crystal; space group; system; theory; remark; result
CoSeBr; Pmmn, orthorhombic; 2D sheet, 1L; TASK; doubtful; near-EF spin polarization 22.36 %
In₃Se₄(110) surface; C2/m, monoclinic; 3.8-Å-thick slab; HSE06; doubtful: a missing or small moment may come from starting with too little spin, or none; vacuum work function 5.0 eV